[hybrid DFT (HSE06)] Pt3Hf5 (P-4m2) (remark: doubtful: it includes the strain energy of another functional's geometry): ΔE_f = -0.8 eV per atom
[DFT (r2SCAN)] Bi2CaO6 (P-31m): ΔE_f = -1.5 eV per atom